Computed values

crystal & space group & functional & result \\
\hline
Sc8PSe3S4 & R-3m, no. 166 & r²SCAN & sulfur 3p occupation number per atom 4.8; normalized first moment of the occupied S 3p projected density of states about EF -5.65 eV \\
Ag4BeF6 & Cc, no. 9 & r²SCAN & average Bader volume per Ag atom 17.8 Å^3; average Bader volume per Be atom 1.3 Å^3; average Bader volume per F atom 12.9 Å^3 \\